Calculated properties

cubic Al1 O6 Sr2 V1 (space group #225) (temperature: 300, grain: 20) was studied in Boltzmann equation in PET-MAD, on a structure that the potential relaxed and DFT didn't, where its orientationally averaged lattice thermal conductivity κ_lat with grain-boundary scattering (d = 20 nm, T = 300 K, ML potential, BTE) equals 5.22 W/m·K.
orthorhombic Se1 Si2 Zn1 (space group #31) (temperature: 300, grain: 20) was studied in Boltzmann equation in PET-MAD, on a structure that the potential relaxed and DFT didn't, where its orientationally averaged lattice thermal conductivity κ_lat with grain-boundary scattering (d = 20 nm, T = 300 K, ML potential, BTE) equals 3.35 W/m·K.